Computed values

Q: What does DFT-LDA give for Ti3O4 [I4/mmm]?
A: The near-Fermi-level density of states (DOS, window half-width ≈ 0.2 eV) is 0.320 states/eV per atom.

When Ge (diamond type, Fd-3m) is measured, the highest zone-centre phonon is 301 cm⁻¹ (Raman scattering).
Task: estimate the r2SCAN meta-GGA result for 4H-Ge [P63/mmc] (started as P63/mmc) (remark: without LO-TO splitting).
Answer: highest-frequency Γ mode without LO–TO splitting 297 cm-1